Computed values

Formula & Symmetry & Theory & Shear modulus [GPa] & Young's modulus [GPa] \\
\hline
Zr6GeSi & Amm2 & DFT-r2SCAN & 50 & 131 \\
TiTa4N3 & R-3m & DFT-r2SCAN & 124 & 326 \\
LiYC3Te2 & P21/m & r²SCAN+rVV10 & 28 & 73 \\
GaNi$_{8}$Si$_{15}$ & No. 216 & DFT-r2SCAN & 67 & 176 \\
Al$_{2}$As$_{3}$Ga & No. 9 & DFT-r2SCAN & 46 & 114 \\
Cd$_{2}$Li$_{4}$S$_{7}$SeSn$_{2}$ & No. 1 & r²SCAN+rVV10 & 13 & 34 \\
Au$_{7}$Bi$_{4}$CoSb$_{12}$ & No. 148 & DFT-r2SCAN & 31 & 81 \\
BaLa3Ga4 & Pmmm & r²SCAN+rVV10 & 23 & 56 \\